DFT results

DFT (r2SCAN) run on SrAu9Bi2 (space group #166) finished: interband imaginary permittivity ε″ at 3 eV = 15, interband imaginary permittivity ε″ at 5 eV = 5.7
r²SCAN+U+rVV10 run on KNiBr3 (space group #194) finished: convex hull distance ΔE_hull = 19 meV/atom, crystal density = 4.06 g/cm³